First-principles data

rutile GeO2 [P42/mnm], (001) surface, 5.8 Å film
functional: MS2
electron affinity: 5.74 eV

In2Ga2PAs3 [R3m], Hg substituting for In (next to 3 As and 1 P), 1 in 8
functional: PBE+D3(BJ)
remark: doubtful
net spin moment of the cell: 0.316 μB
largest spin moment on one atom: 0.038 μB

BiTeI [P63mc], sheet, 2 layers
functional: r2SCAN+D3(BJ)
remark: doubtful
electron affinity: 3.87 eV

yttrium orthoaluminate, thin (11$\bar{2}$0)-oriented layer, about 8 Å thick (on the ordered crystal's own axes), with Se for the outermost O
functional: HSE06@PBE
calculated smallest direct gap: 3.804 eV

(110) tetragonal Fe$_3$Ni$_2$ surface [I4/mmm, no. 139], 7.1 Å film
functional: DFT (r2SCAN)
magnetic moment: 2.04 μB per atom

cubic ordered Sc$_{0.25}$Ga$_{0.75}$N [Pm$\bar{3}$m, no. 221]
functional: DFT (PBE)
volume: 10.4 Å³ per atom

monoclinic VSnS$_3$Se [Cm, no. 8]
functional: DFT-LDA
calculated band gap: 0.00 eV

WMoN2 [P63/mmc]
functional: PET-OMat-S (machine-learned potential)
shear modulus (Hill average): 216.9 GPa
Young's modulus (Hill average): 544.1 GPa
elastic constant C11: 635.5 GPa
elastic constant C12: 243.2 GPa
elastic constant C13: 206.8 GPa
elastic constant C33: 739.2 GPa

In3GaAlSb5 [R3m], (11-20) surface, 4.5 Å film
functional: DFT (PBEsol)
ionization energy: 4.89 eV

(110) rutile-type silicon dioxide surface, 5.9 Å film
functional: DFT-LDA
ionization energy: 8.41 eV
measured: SiO2 (amorphous): ionisation energy = 9.4 eV

(11$\bar{2}$0) rhombohedral ordered AlP$_{0.2}$As$_{0.8}$ surface [R3m, no. 160], 6.0 Å film
functional: DFT (PBE)
surface energy: 0.78 J/m²

cubic ZnSc$_2$N$_2$F$_2$ [F$\bar{4}$3m, no. 216]
functional: DFT (PBE)
formation energy: -1.85 eV per atom